Simulation summary

## Co₂Si (100) [Pnma]/Ga (001) [Cmce] junction
r²SCAN+rVV10 results
work of separation: 3.71 J m⁻²
minimum distance across the interface d_min: 2.33 angstrom
work function difference (Co₂Si minus Ga): -0.13 eV

## Ir (111) bonded to B-type pentoxide-structured Ta₂O₅ (100)
r²SCAN+rVV10 results
remark: this method failed a lab check: a work of adhesion's change between two substrates
work of separation: 1.06 J m⁻²
adhesion work (no more than twice the surface energy of the metal): 1.06 J m⁻²
contact angle: 129 °

## CoGa (110) [Pm-3m]/RuIn₃ (101) [P4₂/mnm] junction
r²SCAN+rVV10 results
remark: this method failed a lab check: work of separation
work of separation: 2.42 J m⁻²

## LaRh (010) [Cmcm]/SrCN₂ (01-12) [R-3m] junction
r²SCAN+rVV10 results
remark: this method failed a lab check: work of separation
work of separation: 0.86 J m⁻²

## Pd (111) [Fm-3m]/GaSe (0001) [P6₃/mmc] junction
r²SCAN+rVV10 results
remark: this method failed a lab check: work of separation
work of separation: 1.14 J m⁻²

## HfW₂ (110) [Fd-3m]/Y₂O₃ (110) [Ia-3] junction
r²SCAN+rVV10 results
remark: this method failed a lab check: work of separation
work of separation: 2.41 J m⁻²

## GaP (111)B [F-43m]/AlP (111)A [F-43m] junction, lattice match 3
r²SCAN+rVV10 results
work of separation: 2.76 J m⁻²
closest atomic contact across the interface: 2.36 angstrom
interfacial dipole step Δ_dip: 0.51 eV

## Fe₃Al (111) [Fm-3m]/MoS₂ (0001) [R3m] junction
r²SCAN+rVV10 results
remark: this method failed a lab check: work of separation
work of separation: 1.40 J m⁻²